Computed values

Crystal	Symmetry	System	Functional	Remark	Result
inverse Heusler Fe2CoSi	#216	+3% biaxial strain in the (001) plane, other dimensions held	hybrid DFT (HSE06)	doubtful: the run may have ended in a false, metastable or unconverged electronic or spin state	density of states within about 0.2 eV of the Fermi energy 0.498 states/eV per atom; spin polarization near the Fermi level -50.98 %; maximum local spin moment 3.055 μB
SnMoS4	#10	-	SCAN	-	density of states within about 0.2 eV of the Fermi energy 0.383 states/eV per atom
TiNi4Sn3	I4/mmm	-	DFT (PBEsol)	-	density of states within about 0.2 eV of the Fermi energy 0.450 states/eV per atom
Rh3Al3Si	R-3m	-	hybrid DFT (HSE06)	-	density of states within about 0.2 eV of the Fermi energy 0.452 states/eV per atom; polycrystalline shear modulus in the Voigt-Reuss-Hill approximation 55.19 GPa; Hill Young's modulus EH 150.8 GPa; elastic constant C11 303.6 GPa; elastic constant C12 158.3 GPa; elastic constant C13 116.9 GPa
ordered GaTe0.5S0.5	#123	-	AM05	-	density of states within about 0.2 eV of the Fermi energy 0.346 states/eV per atom
MgCoIrSn	#216	-	DFT (PBEsol)	-	density of states within about 0.2 eV of the Fermi energy 0.475 states/eV per atom; average Fermi velocity 3.854 10⁵ m/s; spin polarization near the Fermi level 40.84 %; polycrystalline shear modulus in the Voigt-Reuss-Hill approximation 48.25 GPa; Hill Young's modulus EH 132.1 GPa; elastic constant C11 186.6 GPa
Pb2Se3	#167	+1% biaxial strain in the (0001) plane	DFT (LDA)	-	density of states within about 0.2 eV of the Fermi energy 0.872 states/eV per atom
Zr3S5Te	P3m1	-	r2SCAN+D3(BJ)	-	density of states within about 0.2 eV of the Fermi energy 0.199 states/eV per atom
IrNi5	#189	+1.5% biaxial strain in the (0001) plane, other dimensions held	DFT (r2SCAN)	-	density of states within about 0.2 eV of the Fermi energy 1.274 states/eV per atom; spin polarization near the Fermi level -75.58 %; maximum local spin moment 0.892 μB; orbital moment of the most magnetic element 0.124 μB; strain energy 9.026 meV atom⁻¹; average in-plane stress (tensile positive) 7.751 GPa
Ta5Fe4Cu	#123	on the lattice of Hf5Fe4Cu	HSEsol	-	density of states within about 0.2 eV of the Fermi energy 0.619 states/eV per atom; spin polarization near the Fermi level 9.67 %; maximum local spin moment 2.469 μB
TiInSn	#63	-	DFT (PBEsol)	-	density of states within about 0.2 eV of the Fermi energy 0.616 states/eV per atom
Ca2Rh3Zn	#166	-1% uniaxial strain along [0001]	WC	-	density of states within about 0.2 eV of the Fermi energy 0.861 states/eV per atom
Ru3Ni2Cu	#99	-2.25% biaxial strain in the (001) plane, other dimensions held	DFT (r2SCAN)	-	density of states within about 0.2 eV of the Fermi energy 1.130 states/eV per atom; strain energy 23.77 meV atom⁻¹; average in-plane stress (tensile positive) -14.29 GPa
WMn2AlB4	Pmmm	on the lattice of CrMn2AlB4	DFT (PBEsol)	-	density of states within about 0.2 eV of the Fermi energy 0.546 states/eV per atom; spin polarization near the Fermi level 45.45 %; polycrystalline shear modulus in the Voigt-Reuss-Hill approximation 188.9 GPa; Hill Young's modulus EH 480.1 GPa; maximum local spin moment 0.694 μB; ν_VRH 0.270
CuCo3Ni2	#38	-	HISS	-	density of states within about 0.2 eV of the Fermi energy 0.279 states/eV per atom; spin polarization near the Fermi level -28.37 %; maximum local spin moment 2.226 μB
LaAl2Si2	#164	-	WC	-	density of states within about 0.2 eV of the Fermi energy 0.396 states/eV per atom
ordered In0.75Al0.25P	#166	at 6 GPa	BEEF-vdW	doubtful: the k-mesh, or the interpolation on it, may be too coarse	density of states within about 0.2 eV of the Fermi energy 0.453 states/eV per atom
Ti2Cu2Co2ZnAl	#115	-	r2SCAN+rVV10	-	density of states within about 0.2 eV of the Fermi energy 0.861 states/eV per atom
Rb2NaZnF6	#139	on the lattice of K2NaZnF6	DFT (PBEsol)	-	density of states within about 0.2 eV of the Fermi energy 0.838 states/eV per atom; polycrystalline shear modulus in the Voigt-Reuss-Hill approximation 25.03 GPa; Hill Young's modulus EH 65.39 GPa; ν_VRH 0.306; vL (polycrystal) 4.539 km s⁻¹; transverse wave speed cT in a polycrystalline solid 2.398 km s⁻¹
Mn3AlB4	#47	+1% biaxial strain in the (001) plane	r2SCAN+rVV10	-	density of states within about 0.2 eV of the Fermi energy 0.528 states/eV per atom; spin polarization near the Fermi level -48.20 %; maximum local spin moment 2.548 μB
TiNbGa2As2	P4mm	on the lattice of TiNbSi2As2	TM	doubtful: the cell isn't fully relaxed	density of states within about 0.2 eV of the Fermi energy 0.448 states/eV per atom
IrNi7	#225	-	DFT (r2SCAN)	-	density of states within about 0.2 eV of the Fermi energy 1.259 states/eV per atom; spin polarization near the Fermi level -70.36 %; maximum local spin moment 0.892 μB
Ca2LaPt2PdGe3	#38	-	optPBE-vdW	-	density of states within about 0.2 eV of the Fermi energy 0.553 states/eV per atom
MgNb3Ir2NiIn2	Amm2	on the lattice of MgZr3Ir2NiIn2	DFT (r2SCAN)	-	density of states within about 0.2 eV of the Fermi energy 0.674 states/eV per atom
MnCr2SiSe6	R3	-1% biaxial strain in the (0001) plane	DFT (LDA)	-	density of states within about 0.2 eV of the Fermi energy 0.365 states/eV per atom; spin polarization near the Fermi level 28.34 %; maximum local spin moment 4.165 μB
HfVMo2N2	#38	-	DFT (r2SCAN)	-	density of states within about 0.2 eV of the Fermi energy 0.648 states/eV per atom
Y4SbTe3S	#8	-	DFT (PBEsol)	-	density of states within about 0.2 eV of the Fermi energy 0.247 states/eV per atom
Au3Si	#221	-	DFT (LDA)	-	density of states within about 0.2 eV of the Fermi energy 0.351 states/eV per atom; average Fermi velocity 8.052 10⁵ m/s
TaRuAgO6	P312	-	optB88-vdW	-	density of states within about 0.2 eV of the Fermi energy 0.512 states/eV per atom; spin polarization near the Fermi level 10.26 %; maximum local spin moment 0.945 μB
ZrV2N	#129	-	vdW-DF2	-	density of states within about 0.2 eV of the Fermi energy 0.945 states/eV per atom
VMoSi3C5	#156	-	WC	-	density of states within about 0.2 eV of the Fermi energy 0.285 states/eV per atom
Hf2Ge	#140	+1.6% biaxial strain in the (110) plane	EV93	doubtful	density of states within about 0.2 eV of the Fermi energy 0.388 states/eV per atom